First-principles data

Crystal  Symmetry  Functional  Surface energy per unit area [J m-2]
(012) Hf2Sn surface  Pnma, no. 62  r²SCAN  1.6
(310) Tb5As4S surface  I4/m, no. 87  r²SCAN  0.7